First-principles data

We ran r²SCAN on Ba at the La position (next to 12 Ge) in La2IrGe3 (space group P6/mmm) (1 in every 8 substituted) and found that its D(E) averaged from about 0.4 eV below to about 0.4 eV above EF is 0.426 states/eV per atom.
We ran LDA on FePt2Mn (space group Cmmm) and found that its D(E) averaged from about 0.4 eV below to about 0.4 eV above EF is 1.133 states/eV per atom, its spin polarisation near the Fermi level is -37.05 % and its largest single-site spin moment (m_max) is 3.595 μ_B.
We ran GGA-PBEsol on Zn at the Ni position in Ti4NiCu (space group P4/mmm) (1 in every 4 substituted) and found that its D(E) averaged from about 0.4 eV below to about 0.4 eV above EF is 0.787 states/eV per atom.
When Zn at the Cu position (site 2 of 3) in Pd4AuCu3 (space group P4/mmm) (1 in every 12 substituted) is calculated with vdW-DF-C09, the D(E) averaged from about 0.4 eV below to about 0.4 eV above EF is 0.749 states/eV per atom.
We ran OFR2 on a neutral Se antisite on the B site in Y5BSe4 (space group I4/m) (40-atom supercell) and found that its D(E) averaged from about 0.4 eV below to about 0.4 eV above EF is 0.378 states/eV per atom.
We ran HSE06 on LiW15 (space group Cmmm) (intermediate pair) and found that its D(E) averaged from about 0.4 eV below to about 0.4 eV above EF is 0.366 states/eV per atom.
We ran GGA-PBEsol on Al27Cu2Ni16 (space group C2/m) (dopants on nearby sites) and found that its D(E) averaged from about 0.4 eV below to about 0.4 eV above EF is 0.256 states/eV per atom and its pair association energy (negative favors association) is 0.017 eV.
We ran rMS-RPBEl on Mo at the Ta position in TiTaIr2 (space group P4/mmm) (1 in every 8 substituted) and found that its D(E) averaged from about 0.4 eV below to about 0.4 eV above EF is 0.593 states/eV per atom.
When a neutral C interstitial in Ti3RhZn2 (space group P4mm) (24-atom cell) is calculated with r²SCAN+SOC, the D(E) averaged from about 0.4 eV below to about 0.4 eV above EF is 0.717 states/eV per atom.
When a neutral missing C atom (next to 3 Mo and 3 Ti) in Ti2Mo2C3 (space group R-3m) (28-atom supercell) is calculated with r²SCAN+D3(BJ)-ATM, the D(E) averaged from about 0.4 eV below to about 0.4 eV above EF is 0.387 states/eV per atom.
We ran HISS on YScAsSe (space group R3m) and found that its D(E) averaged from about 0.4 eV below to about 0.4 eV above EF is 0.406 states/eV per atom.
We ran HSE06 on an isolated sheet of Hf2NbTe6 and found that its D(E) averaged from about 0.4 eV below to about 0.4 eV above EF is 0.412 states/eV per atom.
When Lu3In5 (space group Cmmm) is calculated with r²SCAN+SOC, the D(E) averaged from about 0.4 eV below to about 0.4 eV above EF is 0.466 states/eV per atom.
When ZrCoZn (space group P-62m) is calculated with r²SCAN (remark: doubtful: the cells may be in different spin or electronic states, so their differences needn't come from the stated change), the D(E) averaged from about 0.4 eV below to about 0.4 eV above EF is 0.833 states/eV per atom, the modulus of rigidity (Hill average) is 35.37 GPa and the Hill-averaged Young's modulus is 98.29 GPa.
When Pd at the Sn position in NiAs-type SnCu (space group P63/mmc) (with 25% palladium) is calculated with GGA-PBEsol, the D(E) averaged from about 0.4 eV below to about 0.4 eV above EF is 0.444 states/eV per atom.
When a neutral Ti antisite on the Hf site in ordered Hf0.5Ti1.5C (space group P-3m1) (36-atom supercell) is calculated with HSE12s, the D(E) averaged from about 0.4 eV below to about 0.4 eV above EF is 0.579 states/eV per atom.
We ran GGA-PBEsol on Ga at the Al position in NbRu2Al (space group Fm-3m) (1 in every 8 substituted) and found that its D(E) averaged from about 0.4 eV below to about 0.4 eV above EF is 0.117 states/eV per atom.
We ran HSE06 on Ag at the Ni position in SrNiAl2 (space group R3m) (with 25% silver) and found that its D(E) averaged from about 0.4 eV below to about 0.4 eV above EF is 0.455 states/eV per atom.
We ran HSE12 on a neutral N interstitial in Ca2MgCu2 (space group P-3m1) (30-atom cell) and found that its D(E) averaged from about 0.4 eV below to about 0.4 eV above EF is 0.436 states/eV per atom.
When ScZrPSe (space group R3m) is calculated with HSE06, the D(E) averaged from about 0.4 eV below to about 0.4 eV above EF is 0.249 states/eV per atom.
When FeNiAu2 (space group P4mm) is calculated with GGA-PBEsol, the D(E) averaged from about 0.4 eV below to about 0.4 eV above EF is 0.782 states/eV per atom, the spin polarisation near the Fermi level is -57.59 % and the largest single-site spin moment (m_max) is 2.796 μ_B.
We ran BEEF-vdW on NiAgCu12Ge2 (space group Imm2) and found that its D(E) averaged from about 0.4 eV below to about 0.4 eV above EF is 0.329 states/eV per atom.
We ran r²SCAN on a (001)-oriented surface of NbMn4P2 (space group P42/mnm) (d_slab = 7.2 Å) and found that its D(E) averaged from about 0.4 eV below to about 0.4 eV above EF is 1.028 states/eV per atom.
We ran HISS on BaW4O12 (space group Im-3m) and found that its D(E) averaged from about 0.4 eV below to about 0.4 eV above EF is 0.142 states/eV per atom.
We ran GGA-PBEsol on Bi at the As position (next to 6 Nb) in TaNbCAs (space group P-6m2) (1 in every 8 substituted) and found that its D(E) averaged from about 0.4 eV below to about 0.4 eV above EF is 0.356 states/eV per atom.
When Hf at the Ir position (13-fold site) in Ir3Si (space group I4/mcm) (1 in every 24 substituted) is calculated with r²SCAN, the D(E) averaged from about 0.4 eV below to about 0.4 eV above EF is 0.525 states/eV per atom.
When Pb at the Ti position (next to 10 Pd and 4 Ti) in Ti3Pd5 (space group P4/mmm) (1 in every 12 substituted) is calculated with r²SCAN, the D(E) averaged from about 0.4 eV below to about 0.4 eV above EF is 0.732 states/eV per atom.
When a neutral missing C atom (site 1 of 5) in ZrWTi3C5 (space group R3m) (40-atom supercell) is calculated with HSE06, the D(E) averaged from about 0.4 eV below to about 0.4 eV above EF is 0.209 states/eV per atom.
We ran r²SCAN+SOC on B at the C position (next to 1 Mo and 1 W) in La2WMoC3 (space group Cm) (with 6.67% boron) and found that its D(E) averaged from about 0.4 eV below to about 0.4 eV above EF is 0.470 states/eV per atom.
When Au3Cu5 (space group Cmmm) is calculated with GGA-PBEsol, the D(E) averaged from about 0.4 eV below to about 0.4 eV above EF is 0.278 states/eV per atom.
When ZrMnIr (space group C2/m) is calculated with r²SCAN, the D(E) averaged from about 0.4 eV below to about 0.4 eV above EF is 0.783 states/eV per atom, the spin polarisation near the Fermi level is -0.01 % and the largest single-site spin moment (m_max) is 3.022 μ_B.
We ran r²SCAN+SOC on InGaAl2Sb4 (space group P-42m) and found that its D(E) averaged from about 0.4 eV below to about 0.4 eV above EF is 0.386 states/eV per atom.